Computed values

We ran DFT-r2SCAN on Li1 Lu1 Mg18 S4 Se16 (P4/mmm) and found that its theoretical Kane energy E_P of the lowest direct interband transition is 0.01 eV.
When Cl4 S2 Sn1 Zn2 (P-4m2) is calculated with r2SCAN+rVV10, the theoretical Kane energy E_P of the lowest direct interband transition is 1.23 eV.
When PZT 75/25 (Pm) (gap: HSE06, wavelength: 589, thickness: 500) is calculated with DFT-r2SCAN, the theoretical Kane energy E_P of the lowest direct interband transition is 3.38 eV.
We ran DFT-r2SCAN on Cu3 Hf2 Li5 O12 Ti2 (C2) (gap: HSE06, wavelength: 589, thickness: 500) and found that its theoretical Kane energy E_P of the lowest direct interband transition is 0.33 eV.
When sodium rhenate(VII) (I41/a) (gap: HSE06, wavelength: 470, thickness: 500) is calculated with DFT-r2SCAN, the theoretical Kane energy E_P of the lowest direct interband transition is 0.00 eV.
When RuI3 (Pmmn) is calculated with r2SCAN+rVV10, the theoretical Kane energy E_P of the lowest direct interband transition is 0.01 eV.
When Ge3 Mg1 Te5 Zn1 (R3m) is calculated with DFT-r2SCAN, the theoretical Kane energy E_P of the lowest direct interband transition is 4.21 eV.
When Ba2 Fe1 Nd1 O6 (Fm-3m) is calculated with r2SCAN+U (remark: 4f levels left out), the theoretical Kane energy E_P of the lowest direct interband transition is 0.00 eV, the theoretical absorption onset relative to the band gap is 0.34 eV, the birefringence value (Δn) at λ = 589 nm is 0.024 and the optical constant n at 589 nm is 2.44.
We ran r2SCAN+U on Ge1 O9 V3 (Cc) and found that its theoretical Kane energy E_P of the lowest direct interband transition is 0.21 eV, its theoretical absorption onset relative to the band gap is 0.12 eV, its birefringence value (Δn) at λ = 589 nm is 0.160 and its optical constant n at 589 nm is 2.00.
We ran DFT-r2SCAN on O4 Ra1 Sc2 (Pnma) and found that its theoretical Kane energy E_P of the lowest direct interband transition is 0.00 eV.
When La1 Mg1 N4 Nb1 Zn1 (Cc) is calculated with DFT-r2SCAN, the theoretical Kane energy E_P of the lowest direct interband transition is 0.02 eV.
We ran DFT-r2SCAN on Br2 In1 K1 (Cmcm) and found that its theoretical Kane energy E_P of the lowest direct interband transition is 2.64 eV.
When Hf3Ti7O20 (P2/c) (gap: HSE06, wavelength: 589, thickness: 500) is calculated with DFT-r2SCAN, the theoretical Kane energy E_P of the lowest direct interband transition is 0.00 eV.
We ran DFT-r2SCAN on W8Mo3Te6S16 (P321) and found that its theoretical Kane energy E_P of the lowest direct interband transition is 0.00 eV.
When CuHgSeI (Pmma) is calculated with DFT-r2SCAN, the theoretical Kane energy E_P of the lowest direct interband transition is 0.67 eV.
When Ca2 Ir1 Nb1 O6 (P21/c) is calculated with DFT-r2SCAN, the theoretical Kane energy E_P of the lowest direct interband transition is 0.00 eV.
We ran r2SCAN+U on FeO (Ama2) (gap: HSE06, wavelength: 633, thickness: 200) and found that its theoretical Kane energy E_P of the lowest direct interband transition is 0.00 eV.
When La1 Mo1 O6 Sr1 Tc1 (Pc) is calculated with r2SCAN+U, the theoretical Kane energy E_P of the lowest direct interband transition is 0.12 eV, the theoretical absorption onset relative to the band gap is 0.26 eV, the birefringence value (Δn) at λ = 589 nm is 0.119 and the optical constant n at 589 nm is 3.57.
When LaSbS4 (I41/a) is calculated with DFT-r2SCAN, the theoretical Kane energy E_P of the lowest direct interband transition is 0.00 eV.
When Ga1 In1 Te5 (I-4) is calculated with r2SCAN+rVV10, the theoretical Kane energy E_P of the lowest direct interband transition is 1.17 eV.
We ran r2SCAN+rVV10 on niobium dioxide bromide (Pnma) and found that its theoretical Kane energy E_P of the lowest direct interband transition is 0.00 eV.
When O4 Sn3 Zn1 (Fm-3m) is calculated with DFT-r2SCAN, the theoretical Kane energy E_P of the lowest direct interband transition is 0.00 eV.
When lutetium(III) oxide (R-3c) (gap: HSE06, wavelength: 1030, thickness: 500) is calculated with DFT-r2SCAN, the theoretical Kane energy E_P of the lowest direct interband transition is 0.84 eV.
When O31 Sn16 (Fmm2) (gap: G0W0, wavelength: 589, thickness: 500) is calculated with DFT-r2SCAN, the theoretical Kane energy E_P of the lowest direct interband transition is 1.29 eV.